DFT results

Within BLYP, AgIr7 (P4/mmm) is found to have a mean density of states in a window of roughly ±0.2 eV centred on E_F of 1.048 states/eV per atom. Within DFT-r2SCAN, tetragonal LiCd₂GaTe₄ (I-42m) (at a pressure of 3 GPa) is found to have a lowest optical phonon frequency at Γ (imaginary shown as negative) of 36.11 cm^-1, an average electronic part of the relative permittivity of 7.047 and a static refractive index n(0) averaged over directions of 2.655. tetragonal Ba₂V₂Se₂OF₂ (I4/mmm) was studied in DFT-HSE06 (remark: not the ground state), where its calculated energy band gap equals 1.62 eV. orthorhombic Ca₂CuAuZn₄Sn₂ (Amm2) was studied in PET-OMAD-S (machine-learned potential), where its bulk modulus B equals 64 GPa.